DFT results

P63/mmc Ti(0001) on R-3c CaCO3(0001)
functional: r2SCAN+rVV10
shortest nearest-neighbor distance across the interface: 1.99 Å
interfacial dipole energy: 4.26 eV